DFT results

formula; theory; D(E) averaged from about 0.4 eV below to about 0.4 eV above E_F [states/eV per atom]
potarite (PdHg); GGA-PBE; 0.318